Calculated properties

* amorphous HfO2 with 6.7 OH per nm², surface O atom (bonded to Hf, and to Si of the adsorbate; accepting an H bond from O; level with the adsorbate-free surface's top heavy atom) beside reacted SiH3Cl (split into SiH3 (on O) and Cl (on Hf)), coverage 0.84 per nm²: r2SCAN+rVV10 (remark: one small patch, and a learned potential made the glass; other products may be lower) length of the O–Hf bond 2.11 Å, d(O–Si_ads) 1.65 Å, H···acceptor distance of the hydrogen bond accepted from O 1.35 Å